Computed values

LAK predicts that AlB2N3 [Imm2, No. 44] (-1% strain applied along the [010] axis) has a strain energy per atom of 1.594 meV per atom and a uniaxial stress σ (positive in tension) of -6.294 GPa.
BEEF-vdW gives TlAsF6 [R-3, No. 148] (+1.5% (11-20) biaxial strain) a strain energy per atom of 0.096 meV per atom and a ⟨σ_∥⟩ (tension positive) of 0.398 GPa.
Stillinger-Weber (force field) predicts that Cd3Zn2S4Se [R3m] (-0.5% uniaxial strain along [11-20]) has a strain energy per atom of 0.199 meV per atom and a uniaxial stress σ (positive in tension) of -0.529 GPa.
SevenNet-l3i5 (machine-learned potential) predicts that W5Ta [Cmmm, No. 65] (-2.4% strain applied along the [001] axis) has a strain energy per atom of 6.869 meV per atom and a uniaxial stress σ (positive in tension) of -5.609 GPa.
PBEsol gives ZnSiN2 [R-3m, No. 166] (+1% [11-20] uniaxial strain, lateral dimensions fixed) a strain energy per atom of 1.179 meV per atom and a uniaxial stress σ (positive in tension) of 5.257 GPa.
PBEsol gives NaLuRuH6 [F-43m] (+6.75% shear strain between [110] and [001]) a strain energy per atom of 6.528 meV per atom and a shear stress τ of 3.478 GPa.
PBEsol gives pyrite-type ZnO2 (+3% (001) biaxial strain) a strain energy per atom of 11.99 meV per atom and a ⟨σ_∥⟩ (tension positive) of 6.181 GPa.
PBEsol gives SnYCsCl6 [P312, No. 149] (ε_biax = -2.25% in the (0001) plane, all other strains zero) a strain energy per atom of 5.080 meV per atom and a ⟨σ_∥⟩ (tension positive) of -1.034 GPa.
rigid-ion Morse (force field) predicts that ZnMgO2 [P4/nmm, No. 129] (-1.5% strain applied along the [100] axis) has a strain energy per atom of 1.833 meV per atom and a uniaxial stress σ (positive in tension) of -4.261 GPa.
vdW-DF3-opt1 predicts that zinc-blende ZnSe (applied [110]–[001] shear of +1.8%) has a strain energy per atom of 0.908 meV per atom and a shear stress τ of 0.703 GPa.
PBEsol predicts that CsKAgSb [P21/m] (-1.2% biaxial strain in the (001) plane) has a strain energy per atom of 0.615 meV per atom and a ⟨σ_∥⟩ (tension positive) of -0.223 GPa.
r2SCAN predicts that PbBa2F6 [Immm, No. 71] (+0.8% (010) biaxial strain) has a strain energy per atom of 0.764 meV per atom and a ⟨σ_∥⟩ (tension positive) of 0.802 GPa.